HISS run on N substituting for O near the a-Al2O3/a-In3GaZn2O8 interface, d_int = 0.1 Å (in a-In3GaZn2O8, from interface #1) (remark: one site in one model; one charge is only metastable; the glass itself may hold the carrier; includes a wider rearrangement of the stack; an unsure charge correction; its depth differs with its charge; the same calculation in HSE06 missed its lab check) finished: (+3/+2) charge transition level above the a-In3GaZn2O8 VBM = 3.26 eV
HSE06 run on Ga_i near the a-HfO2/a-In3GaZn2O8 interface, 3.5 Å into the amorphous HfO2 from interface 1, bonded to 5 O at charge +3, bonded to 1 Hf + 3 O at charge +1 (remark: one site in one model; one charge is only metastable; not converged with the cell's size; this method missed its lab check) finished: (+3/+2) charge transition level above the a-In3GaZn2O8 VBM = 3.40 eV, E_CBM(a-In3GaZn2O8) − ε(+3/+2) = -1.13 eV, (+3/+2) charge transition level above the a-HfO2 VBM = 3.85 eV, E_CBM(a-HfO2) − ε(+3/+2) = 1.71 eV, (+3/+1) charge transition level above the a-In3GaZn2O8 VBM = 2.84 eV, E_CBM(a-In3GaZn2O8) − ε(+3/+1) = -0.57 eV